First-principles data

CaO<sub>6</sub>PbSn<sub>2</sub> (P4/mmm) | DFT (LDA) (remark: doubtful) | hole mass (harmonic mean over directions): 1.836 m_e
CdI<sub>2</sub> (P4<sub>2</sub>/nmc), at the lattice parameters of HgI<sub>2</sub> | rVV10 | hole mass (harmonic mean over directions): 0.596 m_e | shear modulus (Hill average): 6.08 GPa | Young's modulus (Hill average): 16.27 GPa | elastic constant C11: 31.33 GPa | elastic constant C12: 6.98 GPa; vs experiment: unstrained CdI2 (CdI2 type, P-3m1): shear modulus = 8.51 GPa (298 K, Hill average of single-crystal elastic constants, Brillouin scattering)